{"compound": "Ga₂Au₂Ba", "space_group": "I4/mmm, no. 139", "method": "WC", "remark": "doubtful: it includes the strain energy of another functional's geometry", "E_f [eV atom⁻¹]": -0.60}
{"compound": "Nb₂AlScO₈", "space_group": "P2, no. 3", "method": "DFT-LDA", "remark": "doubtful: it includes the strain energy of another functional's geometry", "E_f [eV atom⁻¹]": -3.31}
{"compound": "InB3As2Sb2", "space_group": "R3m", "method": "DFT (r2SCAN)", "volume [Å^3/atom]": 19.3}
{"compound": "AuZr₃", "space_group": "P4/mmm, no. 123", "method": "DFT (PBEsol)", "remark": "without LO-TO splitting", "top zone-centre optical mode [cm^-1]": 199}
{"compound": "Sn₃CuSr₂", "space_group": "Cm, no. 8", "method": "hybrid DFT (HSE06)", "Θ_D (elastic) [K]": 174.9}
{"compound": "Sc3NiCu2", "space_group": "Cmmm", "method": "DFT (PBEsol)", "volume [Å^3/atom]": 16.1}
{"compound": "GeSn₂S₆", "space_group": "R3̄, no. 148", "method": "rVV10", "E_f [eV atom⁻¹]": -0.42}
{"compound": "LiAu2Si", "space_group": "Fm-3m", "method": "DFT (PBEsol)", "density of electronic states g(E) within roughly 0.2 eV on either side of the Fermi level [states/eV per atom]": 0.260, "average Fermi velocity [10⁵ m/s]": 9.760, "polycrystalline shear modulus in the Voigt-Reuss-Hill approximation [GPa]": 27.58, "E_VRH [GPa]": 76.38, "c11 [GPa]": 124.1, "c12 [GPa]": 103.7}